DFT results

Crystal & Symmetry & Theory & Shortest distance from Mo to its first shell of neighbours [Å] & Longest distance from Mo to its first shell of neighbours [Å] \\
\hline
monoclinic AlWMo4 & C2/m, #12 & r2SCAN & 2.668 & 3.210 \\
monoclinic Sn2MoHfSe8 & C2/m, #12 & r2SCAN+rVV10 & 2.592 & 2.611 \\
monoclinic Mo4W2Nb & C2/m, #12 & r2SCAN & 2.709 & 2.800 \\
monoclinic Au5Mo & P2/m, #10 & PBEsol & 2.788 & 2.938 \\